decomposition of surface-bound Al(CH2CHCH2)(C2H5)2 to surface-bound Al(C2H5)2 and CH2CHCH2 on aluminum-terminated NiAl(100) by harmonic transition-state theory on rev-vdW-DF2 (remark: this method missed its lab check on barriers) → log10 kf(200 °C) in s⁻¹ 12.1, log10 kf(300 °C) in s⁻¹ 12.2, log10 kf(400 °C) in s⁻¹ 12.4, log10 of the backward rate constant in site⁻¹ s⁻¹ at 300 °C and unit coverages 5.7, log10 of the reactive uptake coefficient per gas-surface collision at T = 300 °C 0.0
beta-Ga2O3, W-on-Ga substitution (W_Ga), charge 0, spin 3/2, on the Ga site with 6 O at a mean 2.00 Å, about Cs symmetry, nucleus: Ga with 4 O at 1.83 to 1.86 Å, 3.36 Å from the atom with the most spin, mean of 2 alike by DD-PBE0 on HSE06 geometries (remark: the isotropic part lacks core polarization) → A_iso(⁶⁹Ga) 24.0 MHz, anisotropic part (A∥ − a_iso)/2 of the ⁶⁹Ga hyperfine interaction 0.88 MHz
layered hexagonal ZnO alloyed with Cd (8.33% of the cation sublattice), flat layers imposed, clamped to the wurtzite phase's (0001) plane at -1% biaxial strain, one quasi-random Zn44Cd4O48 cell by r2SCAN+rVV10 → effective coordination of Zn atoms 3.3, average bond distance of Zn to its bonded neighbors 1.900 Å, effective coordination of Cd atoms 4.1, average bond distance of Cd to its bonded neighbors 2.148 Å, effective coordination of O atoms 3.2, average bond distance of O to its bonded neighbors 1.911 Å
Re at the bcc W Σ5 (210)[001] symmetric tilt GB, one solute atom per 0.90 nm² by DFT-PBEsol (remark: the same calculation in r2SCAN missed its lab check) → E_seg at the most favorable segregation site, relative to a substitutional site in bulk W (negative if bound) -0.57 eV